BaMnGa3 (P4/mmm), Zn substituting for Ga, 1 in 18 by MACE-MPA-0 (machine-learned potential) -> substitution energy 0.46 eV
Ca3GaN (Pm-3m), O substituting for N, 1 in 7 by r2SCAN+D3(BJ) -> substitution energy -4.22 eV
Sc4ZrNi2Bi (Fmmm), Sb substituting for Bi, 1 in 4 by optB86b-vdW (remark: doubtful: it includes the strain energy of another functional's geometry) -> substitution energy -0.65 eV
Ir4PtAl5 (P4/mmm), Si substituting for Al (next to 8 Ir), 1 in 20 by PET-OMAD-S (machine-learned potential) -> substitution energy 0.89 eV